Calculated properties

| compound | system | theory | Wiberg bond order between the central Ga and the leaving P | q_IAO(central Ga) [e] | leaving-phosphorus IAO charge [e] |
|---|---|---|---|---|---|
| second intermediate of Ga-P bond breaking in the aqueous etching of GaP by H₃PO₄ (modeled with the Ga(OH)₂(H₂O)-PH₂ cluster) | 6 further explicit waters, etchant at 1 mol/L, a path on which the metal first binds the new group; at this point: with the bond whole and a new group other than water on the metal | ωB97M-V/SMD//B3LYP-D4 | 0.50 | 1.16 | 0.26 |